stannite-type Cu2ZnSiTe4 / PET-OMat-S (machine-learned potential) / mean atomic volume: 27.3 Å^3/atom
MnPd5Si (space group #123), (001) plane strained biaxially by +2.4% / TPSS / mean atomic volume: 15.2 Å^3/atom
half-Heusler ScNiSb / r²SCAN / mean atomic volume: 18.8 Å^3/atom
Nb2Ti3Mo4 (space group #164) / PBEsol / mean atomic volume: 15.9 Å^3/atom
HfPt2S2Se4 (space group #156), 1 GPa / r²SCAN+D3(BJ) / mean atomic volume: 21.2 Å^3/atom
Sn4PbZnSe6 (space group #12) / PBEsol / mean atomic volume: 25.5 Å^3/atom
Y5CSe4 (space group I4/m) / r²SCAN / mean atomic volume: 22.6 Å^3/atom
Fe5CoNi (space group #160) / PBEsol (remark: doubtful: the cells may be in different spin or electronic states, so their differences needn't come from the stated change) / mean atomic volume: 10.1 Å^3/atom
Co4Ni (space group #71), (100) plane strained biaxially by +0.8% / PET-OMat-S (machine-learned potential) / mean atomic volume: 11.0 Å^3/atom
NiCu (space group Pm-3m) / optB86b-vdW / mean atomic volume: 11.1 Å^3/atom
Au2CuSn4 (space group #12), (010) plane strained biaxially by +1.5% / r²SCAN / mean atomic volume: 22.9 Å^3/atom
Ag13In3 (space group Amm2) / MACE-MPA-0 (machine-learned potential) / mean atomic volume: 18.8 Å^3/atom
CoRu2Sb (space group Fm-3m), +3% biaxial strain in the (111) plane / SevenNet-l3i5 (machine-learned potential) / mean atomic volume: 15.2 Å^3/atom
TaWCo3Cu (space group #160) / PET-OMat-S (machine-learned potential) / mean atomic volume: 12.6 Å^3/atom
GdC2 (space group C2/c) / r²SCAN / mean atomic volume: 14.6 Å^3/atom
Nb6AlSnC2 (space group #225) / PBEsol / mean atomic volume: 15.8 Å^3/atom